{"formula": "rhombohedral V3RuTe6", "sg": "R-3, rhombohedral", "xc": "DFT (PBEsol)", "remark": "not the ground state; doubtful: the cell and its end members may not have kept one structure", "Ru2Te3–V2Te3 mixing energy (R-3 endmembers as reference) [meV/atom]": 0.001}